## Sc3GaAl2N6 (Cm), -1.6% uniaxial strain along [001]
PET-MAD-S 1.6+D3(BJ) (machine-learned potential) results
volume: 11.9 Å^3/atom